Simulation summary

| compound | space group | case | method | remark | result |
|---|---|---|---|---|---|
| NbWGe2Si2 | C2/m | -1.6% biaxial strain in the (001) plane | r2SCAN | - | distance from niobium to the furthest atom in its first coordination sphere 2.729 Å; strain perpendicular to the (001) plane 1.110 % |
| Ta4Nb7 | P-1 | - | r2SCAN | - | distance from niobium to the furthest atom in its first coordination sphere 2.894 Å |
| NbPd2 | Immm | at 3 GPa | r2SCAN | - | distance from niobium to the furthest atom in its first coordination sphere 2.815 Å; relative volume change -1.374 % |
| Nb12InAl3 | Pmmm | +1.5% uniaxial strain along [010] | r2SCAN | - | distance from niobium to the furthest atom in its first coordination sphere 3.258 Å; average Poisson strain -0.426 % |
| NbAs2 (niobium diarsenide) | C2/m | -1.2% biaxial strain in the (001) plane | r2SCAN | - | distance from niobium to the furthest atom in its first coordination sphere 3.374 Å; strain perpendicular to the (001) plane 0.704 % |
| Nb2NiPt | P2/m | +1.5% biaxial strain in the (001) plane | r2SCAN | doubtful | distance from niobium to the furthest atom in its first coordination sphere 3.008 Å |
| ScNb2O6 | P21 | +1% uniaxial strain along [100] | r2SCAN | - | distance from niobium to the furthest atom in its first coordination sphere 2.083 Å; average Poisson strain -0.377 % |
| Ta3Nb2C5 | Immm | +1.5% biaxial strain in the (010) plane | r2SCAN | - | distance from niobium to the furthest atom in its first coordination sphere 2.287 Å; strain perpendicular to the (010) plane -0.469 % |
| Y3NbO7 | Cmcm | +1.6% biaxial strain in the (001) plane | HSE06 | - | distance from niobium to the furthest atom in its first coordination sphere 1.980 Å; strain perpendicular to the (001) plane -0.938 % |
| Ti4NbW3Cu4 | P-1 | at 10 GPa | r2SCAN | - | distance from niobium to the furthest atom in its first coordination sphere 3.134 Å; relative volume change -4.878 % |
| Ti2NbCo8Al | Fmmm | +1% biaxial strain in the (001) plane | r2SCAN | - | distance from niobium to the furthest atom in its first coordination sphere 2.749 Å; strain perpendicular to the (001) plane -0.974 % |
| Nb2MoWS6Se2 | P1 | -1% biaxial strain in the (001) plane | r2SCAN+D3(BJ) | - | distance from niobium to the furthest atom in its first coordination sphere 2.600 Å; strain perpendicular to the (001) plane 0.308 % |
| Rb2NbBr2I4 | C2/m | +1% uniaxial strain along [100] | r2SCAN | - | distance from niobium to the furthest atom in its first coordination sphere 2.830 Å |
| CrB-type niobium monoboride | - | -2% uniaxial strain along [100] | r2SCAN | - | distance from niobium to the furthest atom in its first coordination sphere 2.603 Å; average Poisson strain 0.469 % |
| Ti3Nb2C4 | C2/m | -3.6% biaxial strain in the (010) plane | r2SCAN | - | distance from niobium to the furthest atom in its first coordination sphere 2.157 Å; strain perpendicular to the (010) plane 2.041 % |
| Ta10Nb3 | P-1 | at 12 GPa | r2SCAN | - | distance from niobium to the furthest atom in its first coordination sphere 2.815 Å; relative volume change -5.423 % |
| NbTa5Mo6 | Immm | - | r2SCAN | - | distance from niobium to the furthest atom in its first coordination sphere 2.784 Å |
| TaNb2VO10 | Cm | at 6 GPa | r2SCAN | - | distance from niobium to the furthest atom in its first coordination sphere 2.138 Å; relative volume change -6.427 % |
| Nb2Co7 | C2/m | at 5 GPa | PBEsol | - | distance from niobium to the furthest atom in its first coordination sphere 3.223 Å; relative volume change -1.980 % |
| Mo2TaNbAs6 | Cm | at 3 GPa | r2SCAN | - | distance from niobium to the furthest atom in its first coordination sphere 2.645 Å; relative volume change -2.804 % |
| InNbS3 | P2_1/m | -0.5% biaxial strain in the (100) plane | r2SCAN+D3(BJ) | - | distance from niobium to the furthest atom in its first coordination sphere 2.627 Å; strain perpendicular to the (100) plane 0.335 % |
| La3NbO7 | Cmcm | - | HSE06 | - | distance from niobium to the furthest atom in its first coordination sphere 1.996 Å |
| Nb5Ni | Cmmm | -2% uniaxial strain along [001] | r2SCAN | - | distance from niobium to the furthest atom in its first coordination sphere 3.288 Å; average Poisson strain 0.707 % |
| NbMoRu2Co2 | Cm | -1% biaxial strain in the (001) plane | r2SCAN | - | distance from niobium to the furthest atom in its first coordination sphere 2.978 Å |